{"compound": "Ti₂Pt₃Se₁₀", "space_group": "No. 164", "system": "-1.5% (112̄0) biaxial strain, out-of-plane dimension fixed", "method": "PBE+D3(BJ)", "nearest-neighbor distance averaged over all atoms [angstrom]": 2.520, "shortest bond length from Ti to its first coordination sphere [angstrom]": 2.559, "first-shell Ti bond distance (max.) [angstrom]": 2.587}
{"compound": "ZrSe₂", "system": "sheet", "method": "DFT (PBEsol)", "nearest-neighbor distance averaged over all atoms [angstrom]": 2.674, "separation of the outermost nuclei along the surface normal [angstrom]": 3.159, "a-axis length [angstrom]": 3.737, "average of the 3 shortest interatomic distances from the Se site [angstrom]": 2.674}
{"compound": "TaNbAl₆", "space_group": "No. 65", "system": "-2.25% (010) biaxial strain, out-of-plane dimension fixed", "method": "DFT (PBEsol)", "nearest-neighbor distance averaged over all atoms [angstrom]": 2.643, "shortest bond length from Al to its first coordination sphere [angstrom]": 2.642, "first-shell Al bond distance (max.) [angstrom]": 2.838}
{"compound": "Li₂GaAlO₄", "space_group": "No. 7", "system": "+3% (001) biaxial strain, out-of-plane dimension fixed", "method": "DFT (PBEsol)", "nearest-neighbor distance averaged over all atoms [angstrom]": 1.866, "shortest bond length from O to its first coordination sphere [angstrom]": 1.784, "first-shell O bond distance (max.) [angstrom]": 2.112}
{"compound": "Mg₂Pb₃S₄Se", "space_group": "No. 44", "system": "+2.25% shear deformation between [001] and [100]", "method": "DFT (PBEsol)", "nearest-neighbor distance averaged over all atoms [angstrom]": 2.707, "shortest bond length from S to its first coordination sphere [angstrom]": 2.548, "first-shell S bond distance (max.) [angstrom]": 3.019}
{"compound": "Cs₄HfSnCl₁₂", "space_group": "No. 166", "system": "+3% (101̄0) biaxial strain, out-of-plane dimension fixed", "method": "DFT (PBEsol)", "nearest-neighbor distance averaged over all atoms [angstrom]": 2.722, "shortest bond length from Sn to its first coordination sphere [angstrom]": 2.450, "first-shell Sn bond distance (max.) [angstrom]": 2.455}
{"compound": "AgAu₄Al", "space_group": "No. 187", "system": "in the AgAu₄In lattice", "method": "DFT (PBEsol)", "nearest-neighbor distance averaged over all atoms [angstrom]": 2.738, "average of the 11 shortest interatomic distances from the Al site [angstrom]": 2.913}
{"compound": "Ag₃Sb", "space_group": "No. 59", "system": "+3% (010) biaxial strain, out-of-plane dimension fixed", "method": "DFT (PBEsol)", "nearest-neighbor distance averaged over all atoms [angstrom]": 2.946, "shortest bond length from Sb to its first coordination sphere [angstrom]": 2.958, "first-shell Sb bond distance (max.) [angstrom]": 3.138}
{"compound": "SnPtSe₄", "system": "sheet, in-plane strain: -2%, biaxial", "method": "DFT (PBEsol)", "nearest-neighbor distance averaged over all atoms [angstrom]": 2.525, "separation of the outermost nuclei along the surface normal [angstrom]": 3.064, "shortest bond length from Se to its first coordination sphere [angstrom]": 2.496, "first-shell Se bond distance (max.) [angstrom]": 2.679}
{"compound": "Ta₃AlC₂", "space_group": "No. 194", "system": "uniaxial strain ∥ [0001]: +2%, transverse dimensions constant", "method": "DFT (r2SCAN)", "nearest-neighbor distance averaged over all atoms [angstrom]": 2.320, "shortest bond length from Al to its first coordination sphere [angstrom]": 2.899, "first-shell Al bond distance (max.) [angstrom]": 3.091}
{"compound": "Fe₂Co₃Pt₃", "space_group": "No. 115", "system": "+3% shear deformation between [001] and [100]", "method": "DFT (PBEsol)", "nearest-neighbor distance averaged over all atoms [angstrom]": 2.535, "shortest bond length from Fe to its first coordination sphere [angstrom]": 2.511, "first-shell Fe bond distance (max.) [angstrom]": 2.712}
{"compound": "WMoRuO9", "space_group": "P4mm", "method": "DFT (PBEsol)", "remark": "doubtful", "nearest-neighbor distance averaged over all atoms [angstrom]": 1.881, "shortest bond length from O to its first coordination sphere [angstrom]": 1.861, "first-shell O bond distance (max.) [angstrom]": 1.911}